Crystal & Symmetry & System & Theory & Remark & Surface energy σ [J/m^2] & measured \\
\hline
HfTi2N3 & Immm & (010) surface, 4.4 Å film & DFT (PBE) & - & 1.38 & - \\
CoMoGe2 & P21 & (100) surface, 9.6 Å film & DFT (PBEsol) & - & 2.14 & - \\
stage-1 LiC₆ & - & (101̄0) facet, 11.2 Å thick film & DFT (PBEsol) & - & 4.09 & - \\
AgCuS & Cmcm & (010) surface, 13.7 Å film & PBE+D3(BJ) & doubtful: it includes the strain energy of another functional's geometry & 0.75 & - \\
tetragonal NiCoFe₂ & No. 123 & (110) facet, 8.2 Å thick film & DFT (PBE) & - & 1.91 & - \\
orthorhombic NiCoB₂ & No. 38 & (010) facet, 4.3 Å thick film & DFT (PBE) & doubtful: it includes the strain energy of another functional's geometry & 2.93 & - \\
trigonal GaInSb₂ & No. 156 & (112̄0) facet, 6.7 Å thick film & PET-OMAD-S (machine-learned potential) & - & 0.41 & - \\
hexagonal close-packed Ag & - & (101̄0) facet, 9.9 Å thick film & revPBE & doubtful: it includes the strain energy of another functional's geometry & 0.60 & Ag (Fm-3m): mean surface energy = 1.14 J/m² \\
orthorhombic Ga₃P₂As & No. 44 & (010) facet, 17.5 Å thick film & PET-MAD-S 1.6+D3(BJ) (machine-learned potential) & - & 1.03 & - \\
ThCr2Si2-type SrCo2P2 & I4/mmm & (101) surface, 7.1 Å film & DFT (PBE) & doubtful: it includes the strain energy of another functional's geometry & 1.09 & - \\
orthorhombic TiZrSi₂ & No. 26 & (010) facet, 5.1 Å thick film & BLYP & doubtful: it includes the strain energy of another functional's geometry & 1.73 & - \\
YInTeSe & R3m & (11-20) surface, 8.4 Å film & DFT (PBEsol) & - & 0.55 & - \\
monoclinic Al₈YK & No. 12 & (010) facet, 4.3 Å thick film & PET-OMat-S (machine-learned potential) & - & 0.75 & - \\
β-Si3N4 & P63/m & (0001) surface, 7.3 Å film & PET-MAD-S 1.6 (machine-learned potential) & - & 3.00 & Si3N4 (phase not stated): mean surface energy = 1.8 J/m² (clean powder) \\
hexagonal ZnMgSe₂ & No. 186 & (101̄0) facet, 10.8 Å thick film & DFT (PBE) & - & 0.41 & - \\
baddeleyite TiO₂ & - & (001) facet, 5.0 Å thick film & DFT (PBE) & doubtful: the cells may differ in a second way, such as a distortion that only some of them made, so their differences needn't come from the stated change & 0.50 & TiO2 (rutile, P42/mnm): mean surface energy = 2.2 J/m² (surface enthalpy) \\
TiSiO4 & Cmmm & (100) surface, 12.5 Å film & DFT-LDA & - & 1.08 & - \\
B1 PbTe & - & (001) facet, 19.3 Å thick film & r2SCAN meta-GGA & doubtful: it includes the strain energy of another functional's geometry & 0.21 & - \\
monoclinic Co₄Ru & No. 12 & (001) facet, 10.5 Å thick film & DFT (PBEsol) & - & 3.14 & - \\
TaNO & C2/m & (110) surface, 3.7 Å film & DFT-LDA & doubtful: it includes the strain energy of another functional's geometry & 1.13 & - \\
fluorite-type CoSi₂ & No. 225 & (111) facet, 15.4 Å thick film & DFT-LDA & doubtful: it includes the strain energy of another functional's geometry & 1.77 & - \\
B2 PdLi & - & (110) facet, 6.2 Å thick film & PET-OMat-S (machine-learned potential) & - & 1.03 & - \\
ThCr2Si2-type BaPd2As2 & I4/mmm & (100) surface, 6.7 Å film & DFT (PBEsol) & - & 0.84 & - \\
orthorhombic NiCoGeSi & No. 25 & (110) facet, 8.9 Å thick film & r2SCAN meta-GGA & - & 1.09 & - \\